Computed values

monoclinic lanthanum molybdenum oxide La2MoO6 [C2/c]
functional: DFT-r2SCAN
low-frequency dielectric constant: 18.9

tetragonal hafnium palladium antimonide Hf3Pd4Sb4 [I-42m]
functional: DFT-r2SCAN
low-frequency dielectric constant: 19.6

rhombohedral NiKP3O9 [R3]
functional: r2SCAN+U and HSE06
low-frequency dielectric constant: 4.7

monoclinic strontium iridium oxide Sr3IrO6 [P21/c]
functional: r2SCAN and HSE06
low-frequency dielectric constant: 16.2